formula; space group; system; method; computed smallest direct gap [eV]
Ge9Si; No. 44; -; r2SCAN meta-GGA; 0.678
LuO3Y; No. 156; +2% equibiaxial strain in (0001); HSE06 hybrid DFT; 6.037